First-principles data

La3Y3Al2C2 [Fmmm] was studied in SCAN+rVV10 (remark: doubtful: it includes the strain energy of another functional's geometry), where its formation energy referenced to the Pm-3m phases of Y3AlC and La3AlC equals 39.54 meV/atom.